DFT results

- AlI$_{3}$* on acac-precovered NiAl(110) (mixed Al–Ni termination, 2.4 acac ligands/nm²), 1.64 nm² cell, acac: acetylacetonate: rev-vdW-DF2 (remark: it may split as it lands) minimum adsorbate–surface Al–Ni distance 2.30 Å, minimum Al-Al bond length between adsorbate and surface 3.02 Å, minimum adsorbate–surface I–Ni distance 2.70 Å, minimum adsorbate–surface I–Al distance 3.14 Å, largest Al-I bond length inside the adsorbate 2.96 Å